| formula | case | functional | remark | N_s↑ − N_s↓ in the atom's PAW sphere [electrons] | p-electron spin moment of the atom within its PAW sphere [electrons] | net spin of d character in the atom's projector augmented-wave sphere [electrons] |
|---|---|---|---|---|---|---|
| amorphous InGaZnO4 of low density (5.53 g/cm³) | In atom (neighbours O at 2.01, 2.16, 2.17, 2.22 and 2.29 Å; nearest metal In at 3.25 Å; 4.72 Å from the defect) at an O vacancy holding one H (charge 0; as H on metal; the missing O was bonded to 2 In and 1 Ga; nearest metals Ga at 1.7 Å, In at 2.6 Å, Ga at 2.9 Å, Zn at 3.2 Å and Ga at 3.5 Å) | LAK on r²SCAN geometries | a learned potential made the glass; it may ionize in a larger cell; this form is never the stable one in HSE06 | 0.005 | 0.002 | 0.000 |